According to GGA-PBEsol, Ti₃WIn₂ (P4/mmm) (remark: without LO-TO splitting) has a top optical phonon of 299 cm⁻¹.
According to GGA-PBEsol, antiperovskite Sr₃PbO (Pm-3m) (biaxial ε_∥ = +1%, (110) plane) (remark: without LO-TO splitting) has a top optical phonon of 237 cm⁻¹.
According to r²SCAN, CdZn₃Se₃Te (R3m) (lattice parameters set to MgZn₃Se₃Te values) (remark: without LO-TO splitting) has a top optical phonon of 240 cm⁻¹.
At the r²SCAN level, SrGaTlS₄ (P4/nbm) (remark: without LO-TO splitting) shows a top optical phonon of 355 cm⁻¹.
At the PET-MAD-S 1.6 (machine-learned potential) level, ZnHfF₆ (R-3) (remark: without LO-TO splitting) shows a top optical phonon of 635 cm⁻¹.
At the PET-OMat-S (machine-learned potential) level, ZrTi2AgIn2 (I4/mmm) (remark: without LO-TO splitting) shows a top optical phonon of 233 cm⁻¹.
According to GGA-PBEsol, GeCu₂O₄ (C2/c) (uniaxial strain ε = +2.4% along [100]) (remark: without LO-TO splitting) has a top optical phonon of 712 cm⁻¹.
According to GFN1-xTB (tight binding), Ga3BP4 (Amm2) (remark: without LO-TO splitting) has a top optical phonon of 494 cm⁻¹.
At the GGA-PBEsol level, Ba₃PtAu₂Sb₃ (R32) (remark: without LO-TO splitting) shows a top optical phonon of 179 cm⁻¹.
At the SG4 level, Hf₂ZrInC (P4/mmm) (lattice parameters set to Hf₂TiInC values) (remark: without LO-TO splitting) shows a top optical phonon of 813 cm⁻¹.
At the GGA-PBEsol level, Cd4Zn2SeS3Te2 (C2) (-4.5% biaxial strain in the (001) plane, other dimensions held) (remark: without LO-TO splitting) shows a top optical phonon of 329 cm⁻¹.
At the PET-MAD-S 1.6 (machine-learned potential) level, Pd₃Cu₂Ge (Cmmm) (uniaxial strain ε = -1% along [010]) (remark: without LO-TO splitting) shows a top optical phonon of 212 cm⁻¹.